Task: estimate the r²SCAN+rVV10 result for RaRe₂O₈ (space group P3̄m1, trigonal).
Answer: in-plane (ab) electron effective mass 1.6 m_e and electron effective mass me* along the c direction 2.2 m_e

Task: estimate the r2SCAN meta-GGA result for Ca₂Ir₃O₈ (space group R3̄m, rhombohedral).
Answer: calcium electric field gradient (Vzz) -1.34 ×10²¹ V/m², EFG asymmetry parameter η at the Ca site 0.00, Ca quadrupolar coupling constant CQ (absolute value) 1.32 MHz and frequency of the uppermost Ca NQR line 0.282 MHz

Task: estimate the r2SCAN meta-GGA result for Na₈P₈O₂₄·6H₂O (space group P1̄, triclinic).
Answer: electron effective mass me* at 17° to [11̄0] 0.58 m_e, electron effective mass me* at 10° to [110] 0.61 m_e and electron effective mass me* at 8° from the (001) normal 0.63 m_e

Task: estimate the r²SCAN+rVV10 result for OsBr₅ (space group P1̄, triclinic).
Answer: distance between the nearest osmium and bromine atoms 2.39 angstrom

Q: What does r²SCAN+U give for NiCoPuO6 (space group P-31c)?
A: The absolute local spin moment on Ni including SOC is 1.68 Bohr magnetons, the absolute local spin moment on Pu including SOC is 1.24 Bohr magnetons and the total spin magnetic moment with spin-orbit coupling is 2.94 μB per formula unit.

Q: What does r²SCAN+rVV10 give for K4Ru2OCl10 (space group I4/mmm)?
A: The K 3p orbital occupancy per atom is 6.0, the K 3p-band center vs. VBM (occupied states) is -12.18 eV, the Ru 4d orbital occupancy per atom is 6.3, the Ru 4d-band center vs. VBM (occupied states) is -2.77 eV, the O 2p orbital occupancy per atom is 4.5 and the O 2p-band center vs. VBM (occupied states) is -6.20 eV.

Q: What does r2SCAN meta-GGA give for Ag₂PSe₄ (space group Cmcm, orthorhombic)?
A: The calculated energy gap is 0.0 eV.

Task: estimate the r2SCAN meta-GGA result for DyErCu₂O₂Se₂ (space group P4mm, tetragonal).
Answer: energy offset between the first and second valence bands 0.00 eV